a (001)-oriented monoclinic Bi1 Ca2 F1 surface [P2<sub>1</sub>/c] (d<sub>slab</sub> = 13.8 Å) was studied in DFT (PBEsol), where its ionisation energy equals 3.39 eV.
Within HISS, a (001)-oriented orthorhombic Mg2 O4 Si1 surface [Fddd] (d<sub>slab</sub> = 13.5 Å) is found to have a calculated bandgap energy of 6.06 eV. Experiment gives bulk Mg2 O4 Si1 (forsterite, Pnma) a band gap of 8.7 eV (300 K, normal-incidence specular reflectance).
Within DFT (PBEsol), triclinic Cu1 O8 P2 Zn2 [P-1] is found to have an incompressibility of 91 GPa.
Sb<sub>P</sub> (site 2 of 5) in a sheet of As1 P5 (1 out of 25) was studied in HSEsol (remark: doubtful), where its ionisation energy equals 5.29 eV.
Within r²SCAN+rVV10, a (100)-oriented tetragonal Mg1 Sb1 Zr1 surface [P4/nmm] (d<sub>slab</sub> = 10.8 Å) is found to have a density of states within about 0.2 eV of the Fermi energy of 0.446 states/eV per atom.
Al<sub>Co</sub> (site 1 of 3) in orthorhombic Co3 La2 Ni1 Si4 [C222] (1 out of 9) was studied in HSE06 hybrid DFT, where its density of states within about 0.4 eV of the Fermi energy equals 0.276 states/eV per atom, its spin polarisation near the Fermi level equals 0.54 %, its M<sub>tot</sub> per cell equals 13.69 μ_B and its largest local magnetic moment (spin contribution) equals 1.843 μ_B.
Within LAK, neutral Zn<sub>Te</sub> (next to 3 Mg and 1 Zn) in trigonal Mg1 Se1 Te2 Zn2 [P3m1] (cell size N<sub>atoms</sub> = 24) is found to have a calculated width of the largest electronic gap close to E<sub>F</sub> of 0.678 eV and a calculated HOMO-LUMO gap of 0.264 eV.
InBi2Te4 [R-3m] was studied in HSE06+D3(BJ) (remark: doubtful: it includes the strain energy of another functional's geometry), where its E<sub>form</sub> equals -0.24 eV atom⁻¹.
monoclinic Br1 Cl3 Ta1 [C2/m] was studied in HSE06+D3 (remark: doubtful: two programs disagree under rev-vdW-DF2), where its c-axis lattice parameter equals 8.334 Å.
Au<sub>Ag</sub> in orthorhombic Ag1 Cu3 La2 [Fmmm] (1 out of 6) was studied in DFT (PBEsol), where its density of states within about 0.4 eV of the Fermi energy equals 0.671 states/eV per atom.
A (110)-oriented slab of Au8 Pd1 (t<sub>film</sub> ≈ 12 Å, surface ∥ parent {100}_cubic, outermost Au → Cu) was studied in r2SCAN meta-GGA, where its work function Φ equals 4.26 eV.
hexagonal Ca3 In3 Pt2 [P-62m] was studied in DFT (PBEsol), where its lowest zone-center optical phonon frequency (negative if imaginary) equals 50.71 1/cm.
A sheet of HfSeH2 [R-3m] (3 layers) was studied in DFT (PBEsol), where its electron affinity (EA) equals 4.77 eV.
Within r²SCAN+rVV10, Nb<sub>Te</sub> (6-fold site) in rhombohedral O9 Te4 [R-3] (1 out of 8) is found to have a calculated width of the largest electronic gap close to E<sub>F</sub> of 2.846 eV and a calculated HOMO-LUMO gap of 0.000 eV.
a (110)-oriented tetragonal Al1 Cu2 Y3 surface [P4/mmm] (d<sub>slab</sub> = 4.9 Å) was studied in r²SCAN+D3(BJ)-ATM, where its density of states within about 0.2 eV of the Fermi energy equals 1.164 states/eV per atom.
a (010)-oriented monoclinic Hf2 Si4 Ta3 surface [P2<sub>1</sub>/c] (d<sub>slab</sub> = 10.2 Å) was studied in DFT (PBEsol), where its work function Φ equals 3.78 eV.
monoclinic Al2 Ca1 Mg2 N4 [Cm] was studied in PET-OMat-S (machine-learned potential), where its E<sub>form</sub> equals -1.13 eV atom⁻¹.
trigonal N1 O1 Ti6 [P-31c] was studied in SevenNet-l3i5 (machine-learned potential), where its incompressibility equals 146 GPa.
N<sub>C</sub> in tetragonal Au1 C1 Mn1 Y2 [P4/mmm] (1 out of 6) was studied in SevenNet-l3i5 (machine-learned potential), where its ΔE<sub>sub</sub> equals -1.73 eV.
trigonal Ni1 Pt1 Sr6 [P312] was studied in DFT (PBEsol) (remark: doubtful: the average over energy may be far from the value at the Fermi level itself, and can even change the other way), where its density of states within about 0.4 eV of the Fermi energy equals 0.632 states/eV per atom.
Within SOGGA, Li<sub>Au</sub> in tetragonal Au2 Nb3 [I4/mmm] (1 out of 10) is found to have a density of states within about 0.4 eV of the Fermi energy of 0.657 states/eV per atom.
Within HSE06 hybrid DFT, cubic Mg1 O1 Sc3 [Pm-3m] is found to have a Poisson's ratio ν<sub>H</sub> in the Hill approximation of 0.194, a polycrystalline P-wave velocity of 7.536 km/s, a S-wave velocity of the polycrystalline material of 4.645 km/s and a Θ<sub>D</sub> (elastic) of 582.9 K.
Within SevenNet-0 (machine-learned potential), the (110) surface of VRhSb [F-43m] (6.4 Å film) is found to have an E<sub>surf</sub> of 1.14 J/m^2.
Within MS-PBEl, a neutral Pd vacancy in a sheet of PdSeO3 (40-atom cell) is found to have a M<sub>tot</sub> per cell of 2 μ_B and a largest local magnetic moment (spin contribution) of 0.341 μ_B.
Neutral V<sub>Zn</sub> in tetragonal Cd2 Hg1 S4 Zn1 [P-4m2] (pure-element reservoirs, 32-atom supercell) was studied in PET-MAD-S 1.6 (machine-learned potential), where its defect formation enthalpy ΔH<sub>f</sub> equals 4.25 eV.
In10Sn4Bi [I4/m] was studied in r2SCAN meta-GGA (remark: doubtful), where its density of states within about 0.4 eV of the Fermi energy equals 0.439 states/eV per atom.
PdCrO4 [I41md] was studied in DFT-LDA, where its density of states within about 0.4 eV of the Fermi energy equals 0.484 states/eV per atom, its spin polarisation near the Fermi level equals 32.44 % and its largest local magnetic moment (spin contribution) equals 1.688 μ_B.
Within MACE-MPA-0 (machine-learned potential), cubic Cu4 O8 Pd1 [F-43m] is found to have a shear modulus (VRH average) of 11.74 GPa, a VRH Young's modulus of 34.08 GPa, a single-crystal elastic constant C11 of 121.1 GPa, a single-crystal elastic constant C12 of 115.8 GPa, a single-crystal elastic constant C44 of 27.72 GPa and a highest Γ-point phonon frequency of the simulation cell of 523.2 1/cm.
A neutral In vacancy (site 2 of 3) in Ca2RhIn8 [P4/mmm] (33-atom cell, from the pure elements) was studied in r2SCAN meta-GGA, where its defect formation enthalpy ΔH<sub>f</sub> equals 0.94 eV.
Within DFT (PBEsol), a (11-20)-oriented hexagonal Al1 Ba1 Ga1 surface [P-6m2] (d<sub>slab</sub> = 17.7 Å) is found to have a calculated bandgap energy of 0.00 eV.
Within HSE06 hybrid DFT, a neutral In vacancy (site 2 of 6) in In6AlPSb6 [P1] (28-atom cell, from the pure elements) (remark: doubtful: it includes the strain energy of another functional's geometry) is found to have a defect formation enthalpy ΔH<sub>f</sub> of 3.60 eV.
Within DFT-LDA, a (100)-oriented orthorhombic I1 O2 Pb1 Sb1 surface [Cmcm] (d<sub>slab</sub> = 8.6 Å) is found to have an electron affinity (EA) of 4.69 eV.